Q: What does PET-OMat-S+D3(BJ) (machine-learned potential) give for Hf2 S4 Se2 Zr1 in C2/m?
A: The Voigt–Reuss–Hill shear modulus is 26.86 GPa, the polycrystalline Young's modulus (Hill) is 65.42 GPa and the Poisson's ratio ν_H in the Hill approximation is 0.218.